DFT results

1. CaMnSi (P4/nmm): DFT-r2SCAN formation energy -0.53 eV per atom